DFT results

GGA-PBEsol gives C diffusion along the Σ13 (320)[001] symmetric tilt grain boundary in fcc Cu (remark: the same calculation in r2SCAN missed its lab check) a segregation energy, E$_{seg}$, with respect to the most stable bulk site in Cu (negative for attraction) of -0.73 eV.
r²SCAN gives P migration along the coincidence-lattice interface of Cu(111) with Si-terminated 3C-SiC(111) (matched at 13:9 surface cells, rotated by 13.9°, SiC strained by -1.4% and -1.4%) (remark: this method missed its lab check; an idealized interface) a segregation energy, E$_{seg}$, with respect to the most stable bulk site in Cu (negative for attraction) of -0.94 eV.
GGA-PBEsol gives interphase-boundary diffusion of Si along the coincidence-matched Cu(111)/Ru(0001) interface (matched at 13:12 surface cells, rotated by 16.1°, Ru strained by -2.7% and -2.7%) (remark: the same calculation in r2SCAN missed its lab check; an idealized interface) a segregation energy, E$_{seg}$, with respect to the most stable bulk site in Cu (negative for attraction) of -0.49 eV.
GGA-PBEsol gives C diffusion along the coincidence interface of Cu(111) with β-Si3N4(0001) (matched at 9:1 surface cells, rotated by 0°, Si3N4 strained by -0.3% and -0.3%) (remark: the same calculation in r2SCAN missed its lab check; an idealized interface) a segregation energy, E$_{seg}$, with respect to the most stable bulk site in Cu (negative for attraction) of -0.99 eV.